First-principles data

| Formula | Case | Functional | Remark | Binding energy (positive if bound) relative to 2 separate atoms of interstitial F 5.2 Å into the amorphous Al2O3 (Fermi level at the VBM of bixbyite In2O3) [eV] |
|---|---|---|---|---|
| O vacancy with 2 added F atoms near the amorphous Al2O3/bixbyite In2O3(001) interface | z = 1.2 Å into amorphous Al2O3, with z = 0 at interface 1 | HSE06 | one site in one model; a lower structure may be missing; not checked against measurements | 1.73 |